Calculated properties

| compound | space group | case | functional | result |
|---|---|---|---|---|
| Co6 Ir1 Ni5 | Cmmm | uniaxially strained by +1.5% along [001] | r2SCAN | maximum first-shell Ir–neighbour separation r_max 2.587 Å; average lateral strain -0.476 % |
| iridium diboride (IrB2) | Pmmn | pressure: 5 GPa | r2SCAN | maximum first-shell Ir–neighbour separation r_max 2.246 Å; volume change -1.687 % |
| Ti6Co5Ir | Immm | - | PBEsol | maximum first-shell Ir–neighbour separation r_max 2.967 Å |
| IrSi | P21/c | -2.4% biaxial strain in the (001) plane | r2SCAN | maximum first-shell Ir–neighbour separation r_max 2.603 Å; ε⊥ (normal to the (001) plane) 3.101 % |